HSE gives O2SeY2 (#164) a computed minimum vertical gap between the valence and conduction bands of 3.40 eV.
r²SCAN predicts that F2Fe2ORa2Se2 (#139) has a computed minimum vertical gap between the valence and conduction bands of 0.87 eV.
HSE gives As2LiNaS4 (#1) a computed minimum vertical gap between the valence and conduction bands of 2.14 eV.
HSE predicts that Cl6Mg2Ra (#162) has a computed minimum vertical gap between the valence and conduction bands of 6.75 eV.
r²SCANh gives BaNaO4V (#143) a computed minimum vertical gap between the valence and conduction bands of 5.38 eV and a mass density of 4.32 g/cm^3.
HSE predicts that Li2O2V (#164) has a computed minimum vertical gap between the valence and conduction bands of 3.90 eV and a mass density of 3.71 g/cm^3.
HSE gives K2As (P42/mnm) a computed minimum vertical gap between the valence and conduction bands of 1.05 eV, a mass density of 2.23 g/cm^3 and an energy relative to competing phases of 122 meV per atom.
HSE predicts that BaAg2S2 (P-3m1) has a computed minimum vertical gap between the valence and conduction bands of 1.96 eV, a mass density of 5.72 g/cm^3 and an energy relative to competing phases of 25 meV per atom.